We ran r²SCAN ΔSCF on r²SCAN+rVV10 geometries on a C atom (in C9H17N2Zr; bonded to H, 2 C and Zr; one of 5 alike) of the adsorbed product of the step O-H* + ZrCp(NMe2)3 → O-Zr(C5H5)(NMe2)2* + HNMe2 on hydroxylated monoclinic HfO2(-111), with 2.3 terminal OH, 2.3 bridging OH and 2.3 H2O per nm² (coverage 0.76 per nm²) (remark: its lab check passed, but had no case like this; the product may have lower forms) and found that its binding energy E$_{b}$ of the carbon 1s level with respect to the vacuum level of the surface without adsorbates (calibrated to one measured line) is 289.33 eV.
When a C atom (bonded to H, 2 C and Mg; one of 3 alike) of intact adsorbed MgCp2 on hydroxylated α-Al$_{2}$O$_{3}$(0001) surface with 15.3 bridging OH groups per nm² (coverage 0.73 per nm²) is calculated with HSE06 ΔSCF on r²SCAN+rVV10 geometries (remark: its lab check passed, but had no case like this; partly dissociated, with a bond stretched by over 18%), the binding energy E$_{b}$ of the carbon 1s level with respect to the vacuum level of the surface without adsorbates (calibrated to one measured line) is 286.80 eV.
We ran PBEsol ΔSCF on r²SCAN+rVV10 geometries on a C atom (in C4CoO4; bonded to O and Co; one of 2 alike) of reacted Co2(CO)8 (split into 2 × C4CoO4 (on Cu)) on bare Cu(111) (coverage 1.14 per nm²) (remark: its lab check passed, but had no case like this; other products may be lower) and found that its C 1s BE (vs. E$_{F}$, one-point calibration to experiment) is 286.69 eV.
We ran HSE06 ΔSCF on r²SCAN+rVV10 geometries on a C atom (bonded to 3 H and N; one of 8 alike) of intact adsorbed Hf(NMe2)4 on β-Si$_{3}$N$_{4}$(10-10) (4.5 NH$_{2}$/nm², 4.5 NH/nm²) (coverage 0.76 per nm²) (remark: its lab check passed, but had no case like this) and found that its binding energy E$_{b}$ of the carbon 1s level with respect to the vacuum level of the surface without adsorbates (calibrated to one measured line) is 288.98 eV.
We ran HSE06 ΔSCF on r²SCAN+rVV10 geometries on a C atom (in C13H17O4Zr; bonded to H, O and 2 C; one of 2 alike) of the adsorbed product of the step O-Zr(MeCp)2(OMe)* + O3 → O-Zr(MeCp)(OMe)(MeCpO3)* (earlier: Zr(MeCp)2Me(OMe) binds at O-H and loses Me as CH4) on hydroxylated α-cristobalite SiO$_{2}$(101) (single silanols, 4.9 OH/nm²) (coverage 0.61 per nm²) (remark: its lab check passed, but had no case like this; the product may have lower forms) and found that its binding energy E$_{b}$ of the carbon 1s level with respect to the vacuum level of the surface without adsorbates (calibrated to one measured line) is 292.31 eV.